| Formula | System | Method | Remark | Result |
|---|---|---|---|---|
| amorphous InGaZnO₄ quenched at 3 K/ps | O atom (bonded to 2 In and 2 Zn; 2.34 Å from the defect) at interstitial H (charge -1; as H on metal; nearest metals Zn at 1.8 Å, In at 2.0 Å, In at 2.4 Å, Ga at 2.7 Å and Ga at 2.7 Å) | LAK on r2SCAN geometries | such values missed their lab check; a learned potential made the glass; usually not the lowest form at this charge | C_Q(¹⁷O) 2.30 MHz |
| aqueous cleavage of the Si-O bond of Si(OH)3-OH by water (helped by H3PO4) | 3 further explicit waters, etchant at 1 mol/L, associative path | B3LYP-D4/C-PCM | this method missed its lab check | increase in Gibbs energy at 25 °C across the pair of points setting the barrier in ωB97M-V 75.3 kJ/mol |
| polar orthorhombic (Pca21) ZrO2 with Gd on 3.12% of the cation sites and F on 1.56% of the anion sites | stress-free, one quasi-random Zr31GdO63F cell, single domain, axis 1 the long one and 3 along the polarization as counted from fluorite | HSE | not checked against measurements | e33 -1.39 C m⁻²; e31 -1.99 C m⁻²; e32 -1.77 C m⁻²; e15 -0.32 C m⁻²; e24 0.64 C m⁻² |
| ZrO₂ in the polar orthorhombic Pca2_1 structure with Gd replacing 6.25% and Ge replacing 3.12% of the cations, charge-balanced by vacancies on 1.56% of the O sites | stress-free, one quasi-random Zr29Gd2GeO63 cell | GGA-PBEsol | not checked against measurements | direction-averaged optical permittivity 5.40 |